Task: estimate the r2SCAN+D3(BJ) result for a (0 1 0) slab of monoclinic AgCuGeSe3 (Cc) (12.1-Å-thick slab) (remark: doubtful: it includes the strain energy of another functional's geometry).
Answer: surface energy γ 0.50 J m⁻²

Q: What does GGA-PBEsol give for a (0 0 1) slab of orthorhombic Ca6Pt5Au (Immm) (14.7-Å-thick slab)?
A: The surface energy γ is 0.87 J m⁻².